Simulation summary

HSE06+D3(BJ) run on H2VSeO5 (P-1) (remark: doubtful) finished: computed largest gap near E_F = 3.304 eV
HSE06 run on ZrVTe4, neutral Te monovacancy (v_Te) (next to 1 V and 2 Zr) in a sheet, 36-site supercell finished: electronic density of states near the Fermi level (within about 0.4 eV) = 0.201 states/eV per atom, near-E_F spin polarization = 16.24 %, largest on-site spin moment = 2.063 μ_B
HSE06 run on ScHf5C6, film, in (010) orientation,, thickness ≈ 10 Å, indexed as {110} in the underlying cubic cell, Ti substituted for the outermost Hf finished: E_vac − E_F = 4.28 eV
HSE06 run on W2Cr2CN3 (#187) finished: electronic density of states near the Fermi level (within about 0.4 eV) = 0.408 states/eV per atom
MVS run on YbTl3, film, in (111) orientation,, about 8 Å thick, with lead in place of the outermost thallium (remark: doubtful) finished: E_vac − E_F = 3.88 eV
r2SCAN+D3(BJ) run on SrHOBr(11-20) (#186), 10.4 Å slab finished: electron affinity χ = 1.34 eV
PBEsol+DMFT run on VAlF5 (Immm), (001) surface, 11.3 Å film finished: long-time d-shell moment in the paramagnet (maximum over sites) = 2.982 μ_B, highest instantaneous on-site magnetic moment of the d electrons = 3.008 μ_B
PBEsol run on Rh5NiIn6 (P2/m), neutral In vacancy (next to 6 In, 1 Ni and 7 Rh), 24-atom cell, from the pure elements finished: defect formation energy = 2.13 eV
AM05 run on Ga2Te3 (#109), Ti atom occupying a Ga lattice site (Ti_Ga), site fraction 1/12 finished: total magnetic moment per cell = 1 μ_B, largest on-site spin moment = 0.832 μ_B
r2SCAN run on Zn3STe2 (#44) finished: heat of formation = -0.67 eV/atom
SG4 run on PdTl2Br2Cl4 (I4/mmm), (100) surface, 13.9 Å film finished: ionisation energy = 6.76 eV
MGGAC run on Sc9Al3O2 (#164) finished: electronic density of states near the Fermi level (within about 0.4 eV) = 0.825 states/eV per atom
r2SCAN run on NaPoSe2 (I41/amd), (101) surface, 5.3 Å film finished: γ_surf = 0.30 J m⁻²
GW (G₀W₀@r2SCAN) run on zinc-blende BeSe (F-43m), Sn substituting for Be, 1 in 16 finished: computed occupied-unoccupied gap = 1.635 eV
r2SCAN+SOC run on BaCu(11-20) (#166), 4.4 Å slab finished: electronic density of states near the Fermi level (within about 0.2 eV) = 0.545 states/eV per atom
PBEsol+D3 run on ordered Ga0.5Al0.5P0.5As0.5(11-20) (#156), 5.9 Å slab finished: ionisation energy = 5.55 eV
r2SCAN run on VWRh4 (#10) finished: electronic density of states near the Fermi level (within about 0.4 eV) = 0.876 states/eV per atom, mixing energy relative to WRh2 and VRh2 in the I4/mmm structure = 0.211 meV/atom
r2SCAN run on Ta2GaC MAX phase (#194), Au atom occupying a Ga lattice site (Au_Ga), site fraction 1/8 finished: electronic density of states near the Fermi level (within about 0.4 eV) = 0.349 states/eV per atom
r2SCAN run on Ag4Cu3 (#107), neutral interstitial O atom (O_i), 35-site supercell finished: electronic density of states near the Fermi level (within about 0.4 eV) = 0.250 states/eV per atom
PBEsol run on NaNiO2 (P21/c), (010) surface, 6.0 Å film finished: electron affinity χ = 3.62 eV
PBEsol run on D03 Fe3Ga, Ni atom occupying a Ga lattice site (Ni_Ga), 25% Ni doping finished: electronic density of states near the Fermi level (within about 0.4 eV) = 1.022 states/eV per atom, near-E_F spin polarization = -37.86 %, total magnetic moment per cell = 26.76 μ_B, largest on-site spin moment = 2.403 μ_B
r2SCAN run on TiW6 (#166), neutral W-on-Ti antisite defect (W_Ti), 28-site supercell finished: electronic density of states near the Fermi level (within about 0.4 eV) = 0.393 states/eV per atom
HSE06 run on NbCr2Se6, neutral Se monovacancy (V_Se) (next to 1 Cr and 2 Nb) in a sheet, 27-site supercell finished: total magnetic moment per cell = 15.55 μ_B, largest on-site spin moment = 2.916 μ_B
PBEsol+SOC run on CeCuAl(10-10) (#189), 5.9 Å slab finished: electronic density of states near the Fermi level (within about 0.2 eV) = 3.118 states/eV per atom, largest on-site spin moment = 0.873 μ_B, largest absolute orbital contribution to an atom's magnetic moment = 0.928 μ_B